tetragonal SrAl2ThO6 in I4/mmm, No. 139
functional: r²SCAN
ρ: 7.23 g cm⁻³
energy relative to the most stable decomposition products: 35 meV per atom
E_coh per atom: 6.75 eV per atom

rhombohedral rhenium diboride (ReB2) in R-3m, No. 166
functional: r²SCAN
calculated E_gap: 0.0 eV

monoclinic CrTiTaO6(11-2) slab in Pc, No. 7
functional: r2SCAN+U
remark: with the H2O split
E_ads(H2O) on a metal or metalloid ion: -2.08 eV
adsorption energy difference (H2O minus NH3) at a metal or metalloid cation site: -0.27 eV

hexagonal NaTa2N3(10-14) slab in P6_3/mmc, No. 194
functional: r²SCAN
E_surf: 1.2 J/m^2

rhombohedral NaGeO(OH)3 in R-3, No. 148
functional: r2SCAN+rVV10
magnetic moment: 0.0 μB per atom

tetragonal YPd5Hg2 in I4/mmm, No. 139
functional: LDA
ρ: 12.92 g cm⁻³
energy relative to the most stable decomposition products: 35 meV per atom
density of states at the Fermi level: 0.49 per eV per atom

trigonal Zr5Cd4SnB8(0001) slab in P3m1, No. 156
functional: r²SCAN
E_surf: 0.3 J/m^2

Ni12Pd4B in Im-3m
functional: r²SCAN
ρ: 9.78 g cm⁻³
energy relative to the most stable decomposition products: 90 meV per atom
E_coh per atom: 4.60 eV per atom
density of states at the Fermi level: 1.29 per eV per atom